First-principles data

ScP on a 4H-SiC(000-1) substrate
functional: r2SCAN with HSE06 band edges
remark: this method failed its lab check
E_c − E_F at the interface: 2.08 eV
E_F − E_v at the interface: 1.06 eV

cubic LaZn(111)/rhombohedral KPrTe2(0001)
functional: r2SCAN+rVV10
remark: this method failed a lab check: work of separation
work of separation W_sep: 0.76 J m⁻²

2D heterostructure MoTeSe/MoSe2
functional: r2SCAN+rVV10 with HSE06 band edges
remark: this method failed a lab check: barrier for holes
VBO (MoSe2 − MoTeSe): 0.131 eV

Fm-3m Na2O(111) on F-43m AlP(111)A
functional: r2SCAN+rVV10
work of separation W_sep: 1.88 J m⁻²
shortest nearest-neighbour distance across the interface: 1.87 Å
interfacial dipole: -4.30 eV

Ag(111) on Ga2O3(11−20) (corundum structure)
functional: r2SCAN+rVV10
remark: this method failed a lab check: a work of adhesion's change between two substrates
work of separation W_sep: 0.83 J m⁻²
work of adhesion (limited to the metal's work of cohesion): 0.83 J m⁻²
equilibrium contact angle: 109 deg

R32 Ni3Se2(10-11) on R3m BaTiO3(11-20)
functional: r2SCAN+rVV10
remark: this method failed a lab check: work of separation
work of separation W_sep: 0.96 J m⁻²

Pd(111) on TeO2(100) (paratellurite structure)
functional: r2SCAN+rVV10
metal–substrate distance: 1.88 Å

P213 RuSi(100) on P-3m1 BaMg2Bi2(10-11)
functional: r2SCAN+rVV10
work of separation W_sep: 1.58 J m⁻²
shortest nearest-neighbour distance across the interface: 2.68 Å
interfacial dipole: 1.04 eV